Calculated properties

At the r2SCAN+SOC level, a Zn-on-Si substitution (ZnSi) (site 4 of 4) in W3NbSi8 (No. 123) (1 in 32) shows a density of states within about 0.4 eV of the Fermi level of 0.207 states/eV per atom.
At the r2SCAN level, Pt2Si (No. 157) shows a density of states within about 0.4 eV of the Fermi level of 0.206 states/eV per atom.
At the PBEsol level, Bi substituting for Si in Li4Pt3Si (R32) (1 in 4) shows a density of states within about 0.4 eV of the Fermi level of 0.273 states/eV per atom.
According to r2SCAN, a neutral Ni vacancy (site 1 of 2) in Sc5PdNi4 (P4/mmm) (40-atom cell) has a density of states within about 0.4 eV of the Fermi level of 0.667 states/eV per atom.